{"formula": "decomposition of surface-bound BCl3 to surface-bound BCl2 and chlorine adatom on Cu(111)", "xc": "harmonic transition-state theory on r²SCAN+rVV10//rev-vdW-DF2", "remark": "the same calculation in rev-vdW-DF2 missed its lab check on barriers", "log10 of the forward rate constant in s⁻¹ (200 °C)": 11.2, "log10 of the forward rate constant in s⁻¹ (300 °C)": 11.5, "log10 of the forward rate constant in s⁻¹ (400 °C)": 11.8, "log10 of the backward rate constant in s⁻¹ (300 °C, per site at unit coverages)": 7.7, "log10 of the reaction probability per collision from the gas (300 °C)": 0.0}
{"formula": "reaction Ru(dmbd)(CO)2* → Ru(dmbd)(CO)* + CO* on Ru(10-11)", "case": "dmbd: 2,3-dimethylbutadiene", "xc": "harmonic transition-state theory on r²SCAN+rVV10//rev-vdW-DF2", "remark": "the same calculation in rev-vdW-DF2 missed its lab check on barriers", "log10 of the forward rate constant in s⁻¹ (200 °C)": 9.8, "log10 of the forward rate constant in s⁻¹ (300 °C)": 10.4, "log10 of the forward rate constant in s⁻¹ (400 °C)": 10.9, "log10 of the backward rate constant in s⁻¹ (300 °C, per site at unit coverages)": 4.9}
{"formula": "Al(CH3)3F* dissociation to Al(CH3)3* + F* on the (110) face of the γ phase of TiAl, Al-terminated", "xc": "harmonic transition-state theory on optB88-vdW//rev-vdW-DF2", "remark": "the same calculation in rev-vdW-DF2 missed its lab check on barriers; the surface itself rearranges; DFT didn't follow the whole path; further bonds break past the saddle", "log10 of the forward rate constant in s⁻¹ (200 °C)": 3.7, "log10 of the forward rate constant in s⁻¹ (300 °C)": 5.0, "log10 of the forward rate constant in s⁻¹ (400 °C)": 6.0, "log10 of the backward rate constant in s⁻¹ (300 °C, per site at unit coverages)": 8.0}
{"formula": "dissociation of adsorbed CH3C(CH2)N into CH2C(CH2)N* and H* on Si-terminated TaSi2(10-12)", "xc": "harmonic transition-state theory on r²SCAN+rVV10//rev-vdW-DF2", "remark": "the same calculation in rev-vdW-DF2 missed its lab check on barriers; the surface itself rearranges", "log10 of the forward rate constant in s⁻¹ (200 °C)": -1.3, "log10 of the forward rate constant in s⁻¹ (300 °C)": 1.1, "log10 of the forward rate constant in s⁻¹ (400 °C)": 2.8, "log10 of the backward rate constant in s⁻¹ (300 °C, per site at unit coverages)": 3.3}
{"formula": "SiH2Cl2* → SiH2Cl* + Cl* on Co-precovered Co/Si-terminated CoSi(100) (20.5 Co/nm²)", "case": "1.17 nm² cell", "xc": "harmonic transition-state theory on r²SCAN+rVV10//rev-vdW-DF2", "remark": "the same calculation in rev-vdW-DF2 missed its lab check on clean surfaces' barriers; the energy of spin polarization is rev-vdW-DF2's; it may split as it lands; the saddle is mainly another motion than the bond's breaking; the slab's lower magnetic state isn't used; further bonds break past the saddle", "log10 of the forward rate constant in s⁻¹ (200 °C)": 10.9, "log10 of the forward rate constant in s⁻¹ (300 °C)": 11.1, "log10 of the forward rate constant in s⁻¹ (400 °C)": 11.3}
{"formula": "reaction TiF4* + SiI3* → TiF3* + SiFI3* on Si-terminated C49-TiSi2(021) (axes a < c < b)", "xc": "harmonic transition-state theory on optB88-vdW//rev-vdW-DF2", "remark": "the same calculation in rev-vdW-DF2 missed its lab check on barriers; the surface itself rearranges; an adsorbate has partly split; further bonds break past the saddle", "log10 of the forward rate constant in s⁻¹ (200 °C, per site at unit coverages)": 7.6, "log10 of the forward rate constant in s⁻¹ (300 °C, per site at unit coverages)": 8.4, "log10 of the forward rate constant in s⁻¹ (400 °C, per site at unit coverages)": 8.9}
{"formula": "Mo(NH2)(OH)_ads + H_ads → Mo(NH2)_ads + H2O_ads on Mo2N(001) (β phase, Mo/N-terminated)", "xc": "harmonic transition-state theory on RPBE//rev-vdW-DF2", "remark": "the program warned about an electronic state; a much lower path may exist", "log10 of the forward rate constant in s⁻¹ (200 °C, per site at unit coverages)": -12.0, "log10 of the forward rate constant in s⁻¹ (300 °C, per site at unit coverages)": -7.5, "log10 of the forward rate constant in s⁻¹ (400 °C, per site at unit coverages)": -4.4}
{"formula": "reaction Al(CH3)2(Cp)* → Al(CH3)(Cp)* + CH3* on Al/Ni-terminated NiAl(110)", "xc": "harmonic transition-state theory on optB88-vdW//rev-vdW-DF2", "remark": "the same calculation in rev-vdW-DF2 missed its lab check on barriers", "log10 of the forward rate constant in s⁻¹ (200 °C)": 11.3, "log10 of the forward rate constant in s⁻¹ (300 °C)": 11.7, "log10 of the forward rate constant in s⁻¹ (400 °C)": 12.0, "log10 of the backward rate constant in s⁻¹ (300 °C, per site at unit coverages)": 12.0, "log10 of the reaction probability per collision from the gas (300 °C)": 0.0}
{"formula": "the reaction N2* → 2 N* on Mo(110) precovered with 23.2 B per nm²", "case": "1.12 nm² cell", "xc": "harmonic transition-state theory on RPBE//rev-vdW-DF2", "remark": "the reactant is unbound in this method, so this means little", "log10 of the forward rate constant in s⁻¹ (200 °C)": 11.7, "log10 of the forward rate constant in s⁻¹ (300 °C)": 12.0, "log10 of the forward rate constant in s⁻¹ (400 °C)": 12.2}
{"formula": "the reaction cyclo[CCHCHCHCHCH]* + O* → cyclo[CCCHCHCHCH]* + OH* on Ir(211)", "xc": "harmonic transition-state theory on optB88-vdW//rev-vdW-DF2", "remark": "the same calculation in rev-vdW-DF2 missed its lab check on barriers", "log10 of the forward rate constant in s⁻¹ (200 °C, per site at unit coverages)": -2.0, "log10 of the forward rate constant in s⁻¹ (300 °C, per site at unit coverages)": 0.7, "log10 of the forward rate constant in s⁻¹ (400 °C, per site at unit coverages)": 2.6, "log10 of the backward rate constant in s⁻¹ (300 °C, per site at unit coverages)": 2.6}
{"formula": "reaction ScCpCl* → Sc(Cp)* + Cl* on Al/Sc-terminated Al3Sc(111)", "xc": "harmonic transition-state theory on r²SCAN+rVV10//rev-vdW-DF2", "remark": "the same calculation in rev-vdW-DF2 missed its lab check on barriers; the saddle has no imaginary mode on a rigid slab", "log10 of the forward rate constant in s⁻¹ (200 °C)": 4.5, "log10 of the forward rate constant in s⁻¹ (300 °C)": 5.9, "log10 of the forward rate constant in s⁻¹ (400 °C)": 6.9, "log10 of the backward rate constant in s⁻¹ (300 °C, per site at unit coverages)": 12.2}
{"formula": "the reaction Rh(CH2CHCH2)3* → Rh(CH2CHCH2)2(CH2CHCH)* + H* on Rh(111) precovered with 12.7 H per nm²", "case": "1.57 nm² cell", "xc": "harmonic transition-state theory on optB88-vdW//rev-vdW-DF2", "remark": "the same calculation in rev-vdW-DF2 missed its lab check on clean surfaces' barriers; may be too fast, as any rise to the separated fragments isn't counted", "log10 of the forward rate constant in s⁻¹ (200 °C)": 7.9, "log10 of the forward rate constant in s⁻¹ (300 °C)": 8.7, "log10 of the forward rate constant in s⁻¹ (400 °C)": 9.3}
{"formula": "the reaction CH3CHC* → CH2CHC* + H* on Si-terminated PtSi(011) (axes b < a < c)", "xc": "harmonic transition-state theory on optB88-vdW//rev-vdW-DF2", "remark": "the same calculation in rev-vdW-DF2 missed its lab check on barriers; the surface itself rearranges", "log10 of the forward rate constant in s⁻¹ (200 °C)": 3.1, "log10 of the forward rate constant in s⁻¹ (300 °C)": 4.7, "log10 of the forward rate constant in s⁻¹ (400 °C)": 5.8}
{"formula": "ligand detachment step [Al(N(CH3)2)(Me-amd)]_ad → [Al(N(CH3)2)]_ad + [Me-amd]_ad on the Al/Co-terminated CoAl(110) slab", "case": "Me-amd: N,N'-dimethylacetamidinate", "xc": "harmonic transition-state theory on RPBE//rev-vdW-DF2", "log10 of the forward rate constant in s⁻¹ (200 °C)": 2.7, "log10 of the forward rate constant in s⁻¹ (300 °C)": 4.3, "log10 of the forward rate constant in s⁻¹ (400 °C)": 5.4, "log10 of the backward rate constant in s⁻¹ (300 °C, per site at unit coverages)": 6.8}
{"formula": "the reaction Ti(N(CH3)2)(Cp)* → Ti(N(CH3)2)* + (Cp)* on Si-terminated TiSi(210) (axes b < c < a)", "xc": "harmonic transition-state theory on RPBE//rev-vdW-DF2", "log10 of the forward rate constant in s⁻¹ (200 °C)": -8.9, "log10 of the forward rate constant in s⁻¹ (300 °C)": -5.0, "log10 of the forward rate constant in s⁻¹ (400 °C)": -2.2, "log10 of the backward rate constant in s⁻¹ (300 °C, per site at unit coverages)": 6.0}
{"formula": "decomposition SiHCl* → SiCl* + H* over Si-terminated IrSi(011), indexed with b < a < c", "xc": "harmonic transition-state theory on r²SCAN+rVV10//rev-vdW-DF2", "remark": "the same calculation in rev-vdW-DF2 missed its lab check on barriers; the saddle has no imaginary mode on a rigid slab", "log10 of the forward rate constant in s⁻¹ (200 °C)": 9.1, "log10 of the forward rate constant in s⁻¹ (300 °C)": 9.8, "log10 of the forward rate constant in s⁻¹ (400 °C)": 10.2, "log10 of the backward rate constant in s⁻¹ (300 °C, per site at unit coverages)": 9.7}
{"formula": "the reaction SiH3Cl* → SiH2Cl* + H* on Si-terminated hexagonal MoSi2(10-11)", "xc": "harmonic transition-state theory on optB88-vdW//rev-vdW-DF2", "remark": "the same calculation in rev-vdW-DF2 missed its lab check on barriers; the saddle is mainly another motion than the bond's breaking; further bonds break past the saddle", "log10 of the forward rate constant in s⁻¹ (200 °C)": 9.3, "log10 of the forward rate constant in s⁻¹ (300 °C)": 9.8, "log10 of the forward rate constant in s⁻¹ (400 °C)": 10.1, "log10 of the reaction probability per collision from the gas (300 °C)": -1.9}
{"formula": "the reaction CH2CHC(O)CHCHCHC* → CH2CHC(O)CHCCHC* + H* on Ni(111)", "xc": "harmonic transition-state theory on optB88-vdW//rev-vdW-DF2", "remark": "the same calculation in rev-vdW-DF2 missed its lab check on barriers; close to its periodic image, so may depend on the cell's size", "log10 of the forward rate constant in s⁻¹ (200 °C)": 5.3, "log10 of the forward rate constant in s⁻¹ (300 °C)": 6.7, "log10 of the forward rate constant in s⁻¹ (400 °C)": 7.7}
{"formula": "CH3CHCH2* dissociation to CH3CHCH* + H* on Si-terminated RhSi(011), a MnP-type structure indexed with b < a < c", "xc": "harmonic transition-state theory on r²SCAN+rVV10//rev-vdW-DF2", "remark": "the same calculation in rev-vdW-DF2 missed its lab check on barriers", "log10 of the forward rate constant in s⁻¹ (200 °C)": 5.2, "log10 of the forward rate constant in s⁻¹ (300 °C)": 6.6, "log10 of the forward rate constant in s⁻¹ (400 °C)": 7.6, "log10 of the backward rate constant in s⁻¹ (300 °C, per site at unit coverages)": 6.0, "log10 of the reaction probability per collision from the gas (300 °C)": -2.1}
{"formula": "loss of one H atom from adsorbed CH3CHCH to the Hf/N-terminated HfN(100) surface, leaving CH3CCH* and H*", "xc": "harmonic transition-state theory on r²SCAN+rVV10//rev-vdW-DF2", "remark": "the same calculation in rev-vdW-DF2 missed its lab check on barriers; the program warned about an electronic state", "log10 of the forward rate constant in s⁻¹ (200 °C)": 4.7, "log10 of the forward rate constant in s⁻¹ (300 °C)": 6.0, "log10 of the forward rate constant in s⁻¹ (400 °C)": 7.0, "log10 of the backward rate constant in s⁻¹ (300 °C, per site at unit coverages)": 5.9}
{"formula": "the reaction CH2CC* → CH2* + C2* on N-terminated ε-TaN(10-11)", "xc": "harmonic transition-state theory on optB88-vdW//rev-vdW-DF2", "remark": "the same calculation in rev-vdW-DF2 missed its lab check on barriers", "log10 of the forward rate constant in s⁻¹ (200 °C)": -1.0, "log10 of the forward rate constant in s⁻¹ (300 °C)": 1.6, "log10 of the forward rate constant in s⁻¹ (400 °C)": 3.3, "log10 of the backward rate constant in s⁻¹ (300 °C, per site at unit coverages)": 0.5}
{"formula": "TiHN(a) → TiH(a) + N(a) step on the TiN(100) slab with a terminating layer of N and Ti atoms", "xc": "harmonic transition-state theory on RPBE//rev-vdW-DF2", "remark": "the saddle has no imaginary mode on a rigid slab", "log10 of the forward rate constant in s⁻¹ (200 °C)": -22.8, "log10 of the forward rate constant in s⁻¹ (300 °C)": -16.7, "log10 of the forward rate constant in s⁻¹ (400 °C)": -12.3, "log10 of the backward rate constant in s⁻¹ (300 °C, per site at unit coverages)": 10.9}
{"formula": "CHCHC(ads) → CHC(ads) + CH(ads) on RuAl(100) with Al termination", "xc": "harmonic transition-state theory on optB88-vdW//rev-vdW-DF2", "remark": "the same calculation in rev-vdW-DF2 missed its lab check on barriers", "log10 of the forward rate constant in s⁻¹ (200 °C)": -5.2, "log10 of the forward rate constant in s⁻¹ (300 °C)": -1.9, "log10 of the forward rate constant in s⁻¹ (400 °C)": 0.4, "log10 of the backward rate constant in s⁻¹ (300 °C, per site at unit coverages)": 5.9}
{"formula": "dissociation of adsorbed AlH2F into AlHF* and H* on Al-terminated Al3Ti(110)", "xc": "harmonic transition-state theory on r²SCAN+rVV10//rev-vdW-DF2", "remark": "the same calculation in rev-vdW-DF2 missed its lab check on barriers", "log10 of the forward rate constant in s⁻¹ (200 °C)": 9.4, "log10 of the forward rate constant in s⁻¹ (300 °C)": 10.1, "log10 of the forward rate constant in s⁻¹ (400 °C)": 10.6, "log10 of the backward rate constant in s⁻¹ (300 °C, per site at unit coverages)": 10.2, "log10 of the reaction probability per collision from the gas (300 °C)": 0.0}
{"formula": "Cl loss from HfCl3* to give HfCl2* and Cl* on the Si-terminated (210) facet of HfSi (axis convention b < c < a)", "xc": "harmonic transition-state theory on rev-vdW-DF2", "remark": "this method missed its lab check on barriers", "log10 of the forward rate constant in s⁻¹ (200 °C)": 3.6, "log10 of the forward rate constant in s⁻¹ (300 °C)": 5.1, "log10 of the forward rate constant in s⁻¹ (400 °C)": 6.2, "log10 of the backward rate constant in s⁻¹ (300 °C, per site at unit coverages)": 10.0}
{"formula": "surface reaction TaF5(ads) + AlH2(ads) → TaF4(ads) + AlH2F(ads) on Al-terminated Al3Ta(110)", "xc": "harmonic transition-state theory on r²SCAN+rVV10//rev-vdW-DF2", "remark": "the same calculation in rev-vdW-DF2 missed its lab check on barriers", "log10 of the forward rate constant in s⁻¹ (200 °C, per site at unit coverages)": 11.8, "log10 of the forward rate constant in s⁻¹ (300 °C, per site at unit coverages)": 12.0, "log10 of the forward rate constant in s⁻¹ (400 °C, per site at unit coverages)": 12.1, "log10 of the backward rate constant in s⁻¹ (300 °C, per site at unit coverages)": 5.2}
{"formula": "reaction Co(Cp)* → Co* + (Cp)* on Co(0001)", "xc": "harmonic transition-state theory on r²SCAN+rVV10//rev-vdW-DF2", "remark": "the same calculation in rev-vdW-DF2 missed its lab check on barriers; the saddle has no imaginary mode on a rigid slab", "log10 of the forward rate constant in s⁻¹ (200 °C)": 7.0, "log10 of the forward rate constant in s⁻¹ (300 °C)": 7.9, "log10 of the forward rate constant in s⁻¹ (400 °C)": 8.5, "log10 of the backward rate constant in s⁻¹ (300 °C, per site at unit coverages)": 8.7}
{"formula": "elementary step *WOCl4 + *AlH2 → *WOCl3 + *AlH2Cl on the W(110) surface", "xc": "harmonic transition-state theory on RPBE//rev-vdW-DF2", "remark": "close to its periodic image, so may depend on the cell's size; the barrier may be far too high, as the path may not begin at the reactant's lowest pose; only an estimate, as no saddle converged", "log10 of the forward rate constant in s⁻¹ (200 °C, per site at unit coverages)": 7.3, "log10 of the forward rate constant in s⁻¹ (300 °C, per site at unit coverages)": 8.4, "log10 of the forward rate constant in s⁻¹ (400 °C, per site at unit coverages)": 9.1, "log10 of the backward rate constant in s⁻¹ (300 °C, per site at unit coverages)": -6.9}
{"formula": "SiHCH2CHCH2(ads) → CH2CHCH2(ads) + SiH(ads) on NiSi2(111) with Si termination", "xc": "harmonic transition-state theory on RPBE//rev-vdW-DF2", "remark": "no saddle, as the path falls straight to the products", "log10 of the forward rate constant in s⁻¹ (200 °C)": 8.8, "log10 of the forward rate constant in s⁻¹ (300 °C)": 9.8, "log10 of the forward rate constant in s⁻¹ (400 °C)": 10.4, "log10 of the backward rate constant in s⁻¹ (300 °C, per site at unit coverages)": 12.4}
{"formula": "reaction cyclo[CH(Si)CHCHCHCH]* → (Cp)* + Si* on Si-terminated CoSi2(111)", "xc": "harmonic transition-state theory on optB88-vdW//rev-vdW-DF2", "remark": "the same calculation in rev-vdW-DF2 missed its lab check on barriers", "log10 of the forward rate constant in s⁻¹ (200 °C)": 7.4, "log10 of the forward rate constant in s⁻¹ (300 °C)": 8.3, "log10 of the forward rate constant in s⁻¹ (400 °C)": 9.0, "log10 of the backward rate constant in s⁻¹ (300 °C, per site at unit coverages)": 11.1}
{"formula": "the reaction AlH(CH3)2Cl* + Rh(PF3)2* → Al(CH3)2Cl* + RhH(PF3)2* on Al/Rh-terminated RhAl(110)", "xc": "harmonic transition-state theory on optB88-vdW//rev-vdW-DF2", "remark": "the same calculation in rev-vdW-DF2 missed its lab check on barriers; a bond is so stretched that an adsorbate may be little more than its pieces; the barrier may be far too high, as the path may not begin at the reactant's lowest pose; only an estimate, as no saddle converged", "log10 of the forward rate constant in s⁻¹ (200 °C, per site at unit coverages)": -3.7, "log10 of the forward rate constant in s⁻¹ (300 °C, per site at unit coverages)": -1.0, "log10 of the forward rate constant in s⁻¹ (400 °C, per site at unit coverages)": 0.9}